Mn2ZnO4 (#74), under biaxial strain of -1% in the (001) plane
functional: MS2
largest spin moment on one atom: 4.185 μB

SnCoCu2S4 (#42), uniaxial strain ∥ [010]: +3%
functional: LDA
largest spin moment on one atom: 1.721 μB